Calculations on a 2D form of NbGeTe4 [Cmc2_1] (2-layer) with HSE06+D3(BJ) yield an electronic density of states near the Fermi level (within about 0.2 eV) of 0.290 states/eV per atom.
Calculations on the (11-20) surface of Ir3Co [P-6m2] (4.0 Å film) with HSE06 yield an electronic density of states near the Fermi level (within about 0.2 eV) of 0.435 states/eV per atom, a spin polarization around the Fermi energy of -23.21 % and a largest local spin magnetic moment μ_spin of 2.428 Bohr magnetons.
With PBEsol, we obtain for a (11-20)-oriented PtFeO2 surface [R-3m] (4.2 Å thick film) an electronic density of states near the Fermi level (within about 0.2 eV) of 0.623 states/eV per atom, a spin polarization around the Fermi energy of 12.98 % and a largest local spin magnetic moment μ_spin of 2.916 Bohr magnetons.
Calculations on HfTi4C2N3 [I4mm] with r2SCAN+D3(BJ)-ATM yield an electronic density of states near the Fermi level (within about 0.2 eV) of 0.332 states/eV per atom.
With HSE06, we obtain for the (11-20) surface of HfTaGaC [P-3m1] (7.9 Å film) an electronic density of states near the Fermi level (within about 0.2 eV) of 0.366 states/eV per atom.
Calculations on the (11-20) surface of Pd2CuIn [P3m1] (8.7 Å film) with PBEsol yield an electronic density of states near the Fermi level (within about 0.2 eV) of 0.439 states/eV per atom.
Calculations on a (001)-oriented FeZn2 surface [I4_1/amd] (5.4 Å thick film) with r2SCAN (remark: doubtful: the run may have ended in a false, metastable or unconverged electronic or spin state) yield an electronic density of states near the Fermi level (within about 0.2 eV) of 0.800 states/eV per atom and a spin polarization around the Fermi energy of -58.80 %.
With r2SCAN+rVV10, we obtain for the (100) surface of LaRhNiGa2 [P4/nmm] (8.5 Å film) an electronic density of states near the Fermi level (within about 0.2 eV) of 0.678 states/eV per atom.
With HSE12+SOC, we obtain for a (111)-oriented L12 NbRh3 surface (6.7 Å thick film) an electronic density of states near the Fermi level (within about 0.2 eV) of 0.623 states/eV per atom.
With PBEsol, we obtain for a (101)-oriented Ti5Fe4Ga surface [P4/mmm] (8.6 Å thick film) an electronic density of states near the Fermi level (within about 0.2 eV) of 0.869 states/eV per atom.
Calculations on the (11-20) surface of Ti2SnN [P63/mmc] (4.7 Å film) with r2SCAN+SOC yield an electronic density of states near the Fermi level (within about 0.2 eV) of 0.721 states/eV per atom.
With HSE06, we obtain for the (100) surface of Mg3Ru [I4/mmm] (8.2 Å film) an electronic density of states near the Fermi level (within about 0.2 eV) of 0.427 states/eV per atom.